First-principles data

tetragonal Ir3La2RuSi4 in P-4m2 was studied in DFT (r2SCAN), where its states at the Fermi level equals 0.29 per eV per atom. tetragonal Ca2Ge4Ni3Ru in P-4m2 was studied in DFT (r2SCAN), where its states at the Fermi level equals 0.40 per eV per atom. Within DFT (r2SCAN), tetragonal Cu6GaNi in I4/mmm is found to have a states at the Fermi level of 0.35 per eV per atom. orthorhombic InMg6Sn2 in Immm was studied in DFT (r2SCAN), where its states at the Fermi level equals 0.43 per eV per atom. tetragonal LaMgSn6 in P4/mmm was studied in DFT (r2SCAN), where its states at the Fermi level equals 0.47 per eV per atom. Within r2SCAN+rVV10, orthorhombic Te3V in Cmcm is found to have a states at the Fermi level of 0.38 per eV per atom. Rh2CuAl3 in P4/mmm was studied in DFT (r2SCAN), where its states at the Fermi level equals 0.22 per eV per atom. Within DFT (r2SCAN), tetragonal Fe3GeMn2 in I41/amd is found to have a states at the Fermi level of 0.52 per eV per atom.